Computed values

Calculations on the etch step (*Ge)3GeH + N2O(g) → (*Ge)2GeH-O-*Ge + N2(g) (N2O inserting O into the Ge-Ge back bond) on (111) surface of germanium with every outermost atom terminated by a single hydrogen atom (cell area 1.25 nm²) with transition-state theory on rev-vdW-DF2//r2SCAN+rVV10 (remark: r2SCAN+rVV10 missed its lab check on barriers; a lower path may exist) yield a log10 of the rate of crossing the barrier in s⁻¹ (from the gas at 1 Torr, per free site, 25 °C) of -26.1, a log10 of the rate of crossing the barrier in s⁻¹ (from the gas at 1 Torr, per free site, 250 °C) of -13.3, a log10 of the rate of crossing the barrier in s⁻¹ (from the gas at 1 Torr, per free site, 600 °C) of -6.3 and a log10 of the rate constant of crossing the barrier in s⁻¹ (from the adsorbed state, 25 °C) of -18.9.
With DFT-PBEsol, we obtain for the band of the Ir-O stretch of O bonded to C and Ir (one mode per cell) at the reacting site before the step OMe* + H* → MeOH (earlier: MeOH dissociates at a bond to H) on bare (111)-oriented Ir (1.0 nm² surface cell) a mean length of the stretching bonds of 1.977 Å.
With r2SCAN with HSE06 band edges, we obtain for a scandium-for-boron substitution in cubic BN in F-43m, #216 (growth conditions chosen to minimise the dopant's formation energy, chemical potentials of -2.06 eV (Sc) and -0.33 eV (B) referenced to the elements) (remark: not converged with the cell's size; not checked against measurements) a formation energy with Fermi level at valence band top (charge 0) of 7.58 eV and a formation energy with Fermi level in mid gap of 7.58 eV.
Calculations on the band of the bend of NH bonded to two Si (mixed with the bend of CH bonded to two C and Ru; 2 modes per cell) at the reacting site after the step N-H* + Ru(EtCp)(dmpd) → N-Ru(EtCp)* + Hdmpd (dmpd = 2,4-dimethylpentadienyl) on β-Si3N4(0001) with 6.0 NH2 and 6.0 NH per nm² (1.5 nm² cell) with r2SCAN+rVV10 (remark: such values missed their lab check in r2SCAN+rVV10; the product may have lower forms) yield a harmonic wavenumber (intensity-weighted mean) of 1212 cm-1.
With PBEsol on r2SCAN geometries, we obtain for Be migration by the vacancy mechanism in TaN in P-62m (on Ta's site, paired with a vacancy of Ta, rich limits set by the pure elements or spontaneous vacancies, ignoring other compounds) (remark: the same calculation in r2SCAN missed its lab check; may not be converged with the cell's size; diffusion in real samples may be far faster) an activation energy of diffusion with equilibrium vacancies (Ta-rich) of 6.99 eV and an activation energy of diffusion with equilibrium vacancies (N-rich) of 4.30 eV.
Calculations on the chlorine-fluorine pair (Cl_C–F_i) in 4H-SiC (at a hexagonal (h) C lattice site, total spin moment 1 μB in the +1 charge state and 0 μB in the 0 charge state) with DD-r2SCAN (remark: other motions may carry the capture; such barriers missed their lab check, and real ones can be far lower) yield a Marcus capture barrier (electron capture at charge +1) of 0.10 eV.
With r2SCAN on PBEsol geometries, we obtain for randomly distributed Si vacancies in cubic cobalt silicide (CoSi2) in Fm-3m, #225 (defect site fraction 12.1/100 overall, 18% on Si sites, spin-polarized with FM initial guess) (remark: the lattice partly rebuilt itself on relaxing; a cell changed shape, which a film might not allow; not fully relaxed; this functional tends to overestimate metals' moments) a mean size of an atom's magnetic moment of 0.03 μB and a largest size of an atom's magnetic moment of 0.92 μB.
Calculations on the reaction Cu* + Br* + Hacac(g) → Cu(acac)* + HBr(g) at a top Cu atom (originally bonded to 3 Br) on CuBr(110) (1.78 nm² cell) with r2SCAN+rVV10 (remark: not checked against measurements; the whole slab distorted, so it may not be the real surface) yield a reaction energy of the ligand's uptake of 0.88 eV.
With ωB97M-V//r2SCAN+rVV10, we obtain for the etch step *Sr + *OH + HF(g) + HF(g) → *Sr-F + HF(g) + H2O(g) (HF turning OH into H2O, with a second HF as the proton's relay, with its F going to Sr) on tetragonal SrTiO3(001) (SrO termination), hydroxylated: 3.3 nm⁻² OH bridging two Sr, 3.3 nm⁻² lattice OH (1.21 nm² supercell) (remark: not checked against measurements; the surface is metastable, as it has a lower form) a reaction energy (from the separated reactants to the separated products, at the best site found) of -0.79 eV.
Calculations on the reactant complex of the gas-phase ligand exchange Sc(acac)3 + AlH3 → ScH(acac)2 + AlH2(acac) (singlet; acac: acetylacetonate) with ωB97X-D3(BJ) yield an entropy at 298 K and 1 bar relative to the separated reactants of -155.2 J/(mol K) and a total Hirshfeld charge on the first reactant's atoms of 0.31 e.
With r2SCAN ΔSCF on r2SCAN+rVV10 geometries, we obtain for an O atom (in C5H15N2O3Sn; bonded to C and O) of the adsorbed product of the step O-SnMe(NMe2)2* + O3 → O-Sn(NMe2)2(OOOMe)* (earlier: SnMe(NMe2)3 binds at O-H and loses NMe2 as HNMe2) on α-cristobalite SiO2(101) surface with 4.9 single silanol groups per nm² (0.61 nm⁻² coverage) (remark: its lab check passed, but had no case like this; the product may have lower forms) a core-level O 1s binding energy (from the vacuum level of the adsorbate-free surface, calibrated to one measured line) of 539.68 eV, a core-level O 1s binding-energy shift (relative to the substrate's own line) of 1.71 eV, an initial-state part of the O 1s shift (relative to the substrate's own line) of 2.25 eV and a final-state (screening) part of the O 1s shift (relative to the substrate's own line) of -0.54 eV.
Calculations on the reaction Sn(NMe2)4 → Sn(NMe2)3* + NMe2* (dissociative adsorption) on bare anatase TiO2(101) (cell area 1.16 nm²) with rev-vdW-DF2//r2SCAN+rVV10 (remark: r2SCAN+rVV10 missed its lab check on barriers; crowded by its periodic images) yield an activation barrier (from the adsorbed state) of 0.07 eV, a transition-state energy (relative to the separated reactants) of -1.99 eV, a reverse barrier of 0.04 eV and an overall barrier (largest rise from any state to a later one) of 0.07 eV.